Compound; Space group; Case; Method; Remark; Result
HfV2O6 (110) surface; C2/m, No. 12; 6.5 Å thick film; DFT (PBEsol); -; surface energy 0.6 J m-2
Pb2SnS3; -; film, in (100) orientation,, approximately 8 Å thick, {110} in cubic notation, with cadmium replacing the outermost lead; rVV10; -; IP 5.2 eV
Hf2TaNbGe2; Immm; (001) surface, 7.3 Å film; SevenNet-l3i5 (machine-learned potential); -; surface energy 1.4 J m-2
Sr3STeSe; P2/m, No. 10; -; GLLB-SC; doubtful; effective mass of electrons 0.41 m0
TlCrBF6; P1, No. 1; -; PBEsol+DMFT; -; "largest screened d-shell local moment in the paramagnetic phase 3.926 Bohr magnetons; instantaneous d-shell moment (maximum over sites) 3.952 Bohr magnetons"
BaZn2Sb2 (010) surface; Pnma, No. 62; 6.7 Å thick film; DFT (PBEsol); -; E_vac − E_CBM 3.4 eV
LaYBi2 (11-20) surface; R-3m, No. 166; 9.1 Å thick film; HSE06 hybrid DFT; doubtful: the gap is so narrow that the bands may be crossed or inverted; theoretical smallest valence-to-conduction band gap at the same k-point 0.478 eV
ZrIr; P2_1/m, No. 11; -; r2SCAN meta-GGA; -; "cell parameter a 3.428 angstrom; b-axis length 4.338 angstrom; c-axis lattice parameter 9.993 angstrom"
LaPtAlSi2 (100) surface; I4mm, No. 107; 6.5 Å thick film; r2SCAN meta-GGA; -; work function Φ 3.9 eV
Zn6S2Se3Te; Cm; P substituting for Se (site 2 of 3), 1 in 9; PET-OMat-S (machine-learned potential); -; substitution energy E_sub 1.3 eV
Ba2Y2TeSe3H2; Fmmm; -; PET-OMAD-S (machine-learned potential); -; formation energy -1.5 eV per atom
Hf3N2; R-3c, No. 167; -; DFT (PBEsol); -; N(E) within ~0.2 eV of EF 0.370 states/eV per atom